Computed values

According to r²SCAN with semicore states, an O atom (bonded to 1 In and 2 Ga at 1.89 to 2.08 Å) in amorphous oxide with a metal composition of In:Ga:Zn = 3:2:1 (sample 6, generated by quenching, no defect introduced) (remark: such values missed their lab check; a learned potential made the glass) has a ¹⁷O C_Q of 5.38 MHz.